First-principles data

Formula  Case  Method  Remark  Activation barrier from the separately adsorbed reactants [eV]
reaction Ru(dmbd)* + O* → Ru* + CH3C(CH2)C(CH3)CH2O* on Ru(10-15)  dmbd: 2,3-dimethylbutadiene  r2SCAN+rVV10//rev-vdW-DF2  the same calculation in rev-vdW-DF2 missed its lab check; the saddle is only one stage's, and another may be higher; DFT didn't follow the whole path  2.55
reaction Ir(EtCp)(chd)* + O* → Ir(EtCp)* + cyclo[CH(O)CHCH2CH2CHCH]* on Ir(111)  chd: 1,3-cyclohexadiene  RPBE//rev-vdW-DF2  the path may rise further; only an estimate, as no saddle converged  1.29
conversion of adsorbed CH2NCH2 and adsorbed oxygen into adsorbed CH2NCH and adsorbed OH on Cu(111)  -  r2SCAN+rVV10//rev-vdW-DF2  the same calculation in rev-vdW-DF2 missed its lab check  1.01
conversion of surface-bound cyclo[C(CC)CHCHCHCHCH] to cyclo[C(CC)CCHCHCHCH] by O adatoms, with OH* as co-product, on Mo(111)  -  RPBE//rev-vdW-DF2  -  0.97
Al(CH3)3Br* + TiBr3* ⟶ Al(CH3)2Br* + Ti(CH3)Br3* step at the Al-terminated γ-TiAl (110) slab  -  rev-vdW-DF2  this method missed its lab check; the barrier may be too low, as DFT didn't follow the whole path; only an estimate, as no saddle converged  0.04
the reaction NH3* + I* → NH2* + HI* on Si-terminated NbSi2(10-12)  -  optB88-vdW//rev-vdW-DF2  the same calculation in rev-vdW-DF2 missed its lab check  1.38
conversion of adsorbed CH3CN and adsorbed oxygen into adsorbed CH2CN and adsorbed OH on W(110)  -  rev-vdW-DF2  this method missed its lab check  1.87
reaction Rh(cod)(Cp)* + O* → Rh(cod)* + cyclo[CH(O)CHCHCHCH]* on Rh(111) precovered with 5.1 O per nm²  1.57 nm² cell, cod: 1,5-cyclooctadiene  optB88-vdW//rev-vdW-DF2  the same calculation in rev-vdW-DF2 missed its lab check on clean surfaces' barriers; the path may rise further; only an estimate, as no saddle converged  1.19
step in which adsorbed RhHCl2 and adsorbed H react to give adsorbed RhCl2 and adsorbed H2 on Al/Rh-terminated RhAl(110)  -  r2SCAN+rVV10//rev-vdW-DF2  the same calculation in rev-vdW-DF2 missed its lab check  0.82
conversion of adsorbed CH3OH and adsorbed chlorine into adsorbed CH3O and adsorbed HCl on Co(0001)  -  optB88-vdW//rev-vdW-DF2  the same calculation in rev-vdW-DF2 missed its lab check  1.19
reaction Mo(Cp)* + H* → Mo* + CpH* on Si-terminated Mo3Si(110)  -  RPBE//rev-vdW-DF2  a lower minimum lies just before the saddle; only an estimate, as no saddle converged  2.74
reaction CuI* + H* → Cu* + HI* on Al-terminated θ-CuAl2(001)  -  rev-vdW-DF2  this method missed its lab check; a lower path, on which other bonds change too, may exist; only an estimate, as no saddle converged  1.81